Calculated properties

We ran rVV10 on C6H8Al2O4 (#2) (under uniaxial strain of +2% in the [001] direction) (remark: doubtful) and found that its mh* (harmonic average over directions) is 1.252 m0.
We ran GGA-PBEsol on Tl2Ga2SeTe3 (Fmm2) and found that its theoretical band gap Eg is 0.18 eV.
We ran PET-OMat-S (machine-learned potential) on Sc2Hf5ZrN8 (I4/mmm) and found that its cell volume per atom is 11.7 Å³/atom.
We ran GGA-PBEsol on Mg2Nb2O7 (#12) and found that its lowest zone-center optical phonon frequency (negative if imaginary) is 31.95 cm^-1, its strong-absorption onset (α = 10 μm⁻¹) is 4.024 eV, its reflectivity at 589 nm is 13.29 %, its optical constant n at 589 nm is 2.147, its k (589 nm) is 0.000 and its optical constant n at 193 nm is 2.456.
We ran HSE on NaLaZr2O6 (#146) (same cell size and shape as NaLaTi2O6) and found that its theoretical band gap Eg is 5.81 eV.
We ran EAM (force field) on Ti2Ta5 (#139) and found that its cell volume per atom is 18.0 Å³/atom.
When CdI2-type silicon disulfide (external pressure of 2 GPa) is calculated with HSE06+D3, the theoretical band gap Eg is 2.23 eV.
We ran LDA on Pd5SnPb (P4/mmm) and found that its density of states within about 0.2 eV of the Fermi energy is 0.252 states/eV per atom.
We ran LDA on HgPbTe2 (P63mc) (remark: without LO-TO splitting) and found that its ω_max(Γ) is 144 cm^-1.
When Cs2USe4 (#139) is calculated with GGA-PBEsol, the theoretical band gap Eg is 0.33 eV.
We ran r²SCAN on Au3Cd (#139) (under uniaxial strain of +1% in the [110] direction) and found that its unit-cell parameter a is 4.180 angstrom, its lattice parameter c is 8.303 angstrom, its density is 16.10 g/cm^3, its average nearest-neighbor distance is 2.939 angstrom, its d_min(Cd–first shell) is 2.939 angstrom and its largest Cd–ligand distance in the first coordination shell is 2.973 angstrom.
When HgSiCl6 (R-3) is calculated with PET-MAD-S 1.6 (machine-learned potential), the lowest zone-center optical phonon frequency (negative if imaginary) is 33.51 cm^-1.
We ran rev-vdW-DF2 on NbPtS4 (P2/m) and found that its unit-cell parameter a is 5.574 angstrom, its unit-cell edge length b is 3.513 angstrom, its lattice parameter c is 5.984 angstrom, its density is 5.900 g/cm^3, its average nearest-neighbor distance is 2.434 angstrom and its cell angle beta (conventional cell) is 90.75 °.
We ran r²SCAN on SrZrSb (#139) and found that its cell volume per atom is 29.8 Å³/atom.
When Hg3ZnSe2Te2 (#160) is calculated with Stillinger-Weber (force field), the C44 is 16.87 GPa, the Poisson's ratio (Voigt–Reuss–Hill average) is 0.345, the polycrystalline longitudinal elastic wave velocity vl is 3.045 km/s, the speed of sound (shear waves, polycrystal) is 1.480 km/s and the θD from the mean sound velocity is 160.7 K.
When UCo2Si2 (P4/nmm) is calculated with r²SCAN (remark: doubtful: the cell isn't fully relaxed), the formation energy from the elements is -0.57 eV per atom.
When Si2CAs4 (#41) is calculated with HSE, the density is 3.641 g/cm^3, the average nearest-neighbor distance is 2.116 angstrom, the unit-cell parameter a is 6.596 angstrom, the unit-cell edge length b is 16.52 angstrom, the lattice parameter c is 6.160 angstrom and the d_avg (As site to first-shell neighbours) is 2.233 angstrom.
When PtPd3Ni2Si3 (#38) (+0.75% (001) biaxial strain) is calculated with GGA-PBEsol, the density of states within about 0.2 eV of the Fermi energy is 0.244 states/eV per atom, the strain energy Es is 0.864 meV per atom and the average in-plane stress (tensile positive) is 1.666 GPa.
We ran GGA-PBEsol on Co3Ni3GeSi5 (#25) ((001) plane strained biaxially by -1.5%, remaining dimensions unchanged) and found that its net magnetization is 0.10 μ_B/atom.
We ran EAM (force field) on Co7Pb (#139) and found that its lowest zone-center optical phonon frequency (negative if imaginary) is -35.21 cm^-1.
When Zr6GeSb2 (#174) is calculated with AM05, the density of states within about 0.4 eV of the Fermi energy is 0.645 states/eV per atom.
When Sn3Si (#122) is calculated with AM05, the cell volume per atom is 24.4 Å³/atom.
We ran GGA-PBEsol on Co3PdNi2 (#10) and found that its density of states within about 0.2 eV of the Fermi energy is 1.142 states/eV per atom, its spin polarisation near the Fermi level is -74.22 %, its polycrystalline shear modulus in the Voigt-Reuss-Hill approximation is 110.9 GPa, its VRH Young's modulus is 285.8 GPa, its maximum local spin moment is 1.784 μB and its Poisson's ratio (Voigt–Reuss–Hill average) is 0.289.
We ran r2SCAN+SOC on PtHg8 (#139) and found that its density of states within about 0.2 eV of the Fermi energy is 0.419 states/eV per atom.